DFT results

| Crystal | Space group | Theory | Result |
|---|---|---|---|
| Co3 La2 O9 Sr1 | P-1 | r2SCAN+U | hole effective mass mh* at 23° to the [11−1] axis 0.34 m0; hole effective mass mh* at 28° to the [1−10] axis 0.94 m0; hole effective mass mh* at 21° to the [011] axis 1.8 m0 |
| Er4O3Br4 | Pmm2 | r2SCAN+rVV10 | hole mass along the b-axis 3.1 m0; hole effective mass along the a axis 3.3 m0; hole effective mass along [001] 15 m0 |
| KNa2CuF8 | P-1 | r²SCAN | hole mass along the b-axis 7.2 m0; hole effective mass mh* at 19° from the (001) normal 40 m0 |
| Ag3VCl7 | Cm | r2SCAN+U+rVV10 | hole mass 6° off the c-axis 2.1 m0; hole effective mass at 6° from the a* axis 3.5 m0; hole mass along the b-axis 6.9 m0 |
| SrPb2Br6·5H2O | C2/c | r²SCAN | hole effective mass mh* at 4° to the [10−1] axis 3.3 m0; hole effective mass mh* at 20° from the (001) normal 11 m0; hole mass along the b-axis 11 m0 |
| Bi1 Ca3 P1 | Pmmn | r2SCAN+rVV10 | hole mass along the b-axis 0.34 m0; hole effective mass along the a axis 1.8 m0; hole effective mass along [001] 23 m0 |
| CuMgMn3O8 | Cm | r2SCAN+U | hole effective mass along the a axis 1.4 m0; hole mass along the b-axis 4.3 m0 |
| Ca2 Fe3 O24 P6 Sb1 | R3 | r2SCAN+U | mh (∥ ab) 1.7 m0 |
| K3 Np2 S6 Ti1 | C2/m | r²SCAN | hole mass along the b-axis 1.0 m0; hole effective mass along the a axis 1.3 m0; out-of-plane hole effective mass (⊥ ab) 12 m0 |
| Mn3 O8 Te1 | C2/m | r2SCAN+U+rVV10 | hole effective mass mh* at 18° to the [10−1] axis 0.66 m0; hole mass along the b-axis 1.7 m0; hole effective mass mh* at 19° to the [101] axis 7.3 m0 |
| Rb2Ca2BiP | P4mm | r2SCAN+rVV10 | mh (∥ ab) 1.3 m0 |
| Na1 O8 Sb5 | P-1 | r²SCAN | hole effective mass mh* at 11° to the [110] axis 1.3 m0; hole effective mass mh* at 7° to the [1−1−1] axis 2.4 m0; hole effective mass mh* at 10° to the [1−11] axis 2.7 m0 |